Simulation summary

Q: What does hybrid DFT (HSE06) give for HfNb3Mo2N6 in P3m1?
A: The mean density of states in a window of roughly ±0.4 eV centred on EF is 0.290 states/eV per atom.

Task: estimate the DFT (r2SCAN) result for neutral Va(Ag) (6-fold site) in Ca6Ag16N in Im-3m (46-atom supercell).
Answer: mean density of states in a window of roughly ±0.4 eV centred on EF 0.357 states/eV per atom

Task: estimate the BEEF-vdW result for ScCu2O4 in I41/a.
Answer: mean density of states in a window of roughly ±0.4 eV centred on EF 0.376 states/eV per atom, spin polarization near the Fermi level 37.49 % and largest single-site spin moment (m_max) 0.241 μ_B

Task: estimate the r2SCAN-L result for neutral Va(O) (next to 1 Ru and 1 Ti) in Ba2TiRuO6 in P4/mmm (40-atom supercell).
Answer: mean density of states in a window of roughly ±0.4 eV centred on EF 0.392 states/eV per atom

Q: What does DFT (PBEsol) give for Ca2AgAl7 in C222?
A: The mean density of states in a window of roughly ±0.4 eV centred on EF is 0.281 states/eV per atom.

Task: estimate the DFT (r2SCAN) result for Ru(Nb) (5-fold site) in Ba2Nb5O9 in P4/mmm (sublattice concentration 1/10).
Answer: mean density of states in a window of roughly ±0.4 eV centred on EF 0.201 states/eV per atom

Q: What does rMGGAC give for neutral Va(Nb) in NbSiSe in P4/nmm (48-atom supercell)?
A: The mean density of states in a window of roughly ±0.4 eV centred on EF is 0.331 states/eV per atom.

Q: What does r2SCAN+rVV10 give for P(Se) in MnAgIn2Se4 in I-42m (sublattice concentration 1/16)?
A: The mean density of states in a window of roughly ±0.4 eV centred on EF is 0.255 states/eV per atom, the spin polarization near the Fermi level is -31.10 %, the net spin magnetization integrated over the cell is 18.85 μ_B and the largest single-site spin moment (m_max) is 4.389 μ_B.